Iodine diffusing interstitially in Ir (space group Fm-3m) (on the way I takes a site of Ir and pushes that atom out) was studied in PBEsol on rescaled r2SCAN geometries (remark: not checked against measurements; the small cell strains the interstitial, raising its energy; the small cell strains the saddle, raising its energy), where its migration energy for three-dimensional diffusion excluding zero-point energy equals 1.74 eV and its Em for 3D diffusion (incl. r2SCAN ZPE) equals 1.73 eV.
Nitrogen diffusing interstitially in ScAl3 (space group Pm-3m) was studied in DFT (r2SCAN) (remark: not checked against measurements), where its migration energy for three-dimensional diffusion excluding zero-point energy equals 1.08 eV and its activation barrier for 3D migration including zero-point vibrational energy equals 1.06 eV.
Hydrogen diffusing interstitially in Al3Ni2 (space group P-3m1) was studied in RPBE on rescaled r2SCAN geometries (remark: not checked against measurements), where its migration energy for three-dimensional diffusion excluding zero-point energy equals 0.59 eV and its Em for 3D diffusion (incl. r2SCAN ZPE) equals 0.58 eV.
Nitrogen diffusing interstitially in TiSi2 (space group Fddd) was studied in r2SCAN+rVV10 on rescaled r2SCAN geometries (remark: not checked against measurements), where its migration energy for three-dimensional diffusion excluding zero-point energy equals 1.01 eV and its Em for 3D diffusion (incl. r2SCAN ZPE) equals 0.97 eV.
Sulfur diffusing interstitially in NiSi (space group Pnma) (at rest S takes a site of Ni and pushes that atom out) was studied in PBEsol on rescaled r2SCAN geometries (remark: not checked against measurements; the small cell strains the saddle, raising its energy; an unconverged hop may be higher; a lower path may have been missed), where its migration energy for three-dimensional diffusion excluding zero-point energy equals 1.55 eV and its Em for 3D diffusion (incl. r2SCAN ZPE) equals 1.54 eV.
Oxygen diffusing interstitially in TaC (space group Fm-3m) was studied in DFT (r2SCAN) (remark: not checked against measurements), where its migration energy for three-dimensional diffusion excluding zero-point energy equals 0.96 eV and its activation barrier for 3D migration including zero-point vibrational energy equals 0.92 eV.
Within RPBE on rescaled r2SCAN geometries, sulfur diffusing interstitially in Rh (space group Fm-3m) (remark: not checked against measurements; the small cell strains the saddle, raising its energy) is found to have a migration energy for three-dimensional diffusion excluding zero-point energy of 1.78 eV and an Em for 3D diffusion (incl. r2SCAN ZPE) of 1.76 eV.
Hydrogen diffusing interstitially in Al2Cu (space group I4/mcm) was studied in RPBE on rescaled r2SCAN geometries (remark: not checked against measurements; in at least one functional the barrier is too small to resolve), where its migration energy for three-dimensional diffusion excluding zero-point energy equals 0.53 eV and its Em for 3D diffusion (incl. r2SCAN ZPE) equals 0.46 eV.
Hydrogen diffusing interstitially in VN (space group P-6m2) was studied in PBEsol on rescaled r2SCAN geometries (remark: not checked against measurements), where its migration energy for three-dimensional diffusion excluding zero-point energy equals 1.80 eV and its Em for 3D diffusion (incl. r2SCAN ZPE) equals 1.82 eV.
Within DFT (r2SCAN), F migration by the interstitial mechanism in W (space group Im-3m) (remark: not checked against measurements) is found to have a migration energy for three-dimensional diffusion excluding zero-point energy of 0.34 eV and an activation barrier for 3D migration including zero-point vibrational energy of 0.32 eV.
Within RPBE on rescaled r2SCAN geometries, N migration by the interstitial mechanism in RuAl (space group Pm-3m) (remark: not checked against measurements) is found to have a migration energy for three-dimensional diffusion excluding zero-point energy of 1.70 eV and an Em for 3D diffusion (incl. r2SCAN ZPE) of 1.67 eV.
Within DFT (r2SCAN), oxygen diffusing interstitially in AlTiN2 (space group I41/amd) (at rest O takes a site of N and pushes that atom out) (remark: not checked against measurements) is found to have a migration energy for three-dimensional diffusion excluding zero-point energy of 2.58 eV and an activation barrier for 3D migration including zero-point vibrational energy of 2.58 eV.